First-principles data

crystal	space group	functional	lowest optical phonon at the zone centre (negative if imaginary) [cm⁻¹]
WIr3 intermetallic	No. 221	DFT-HSE06	98.57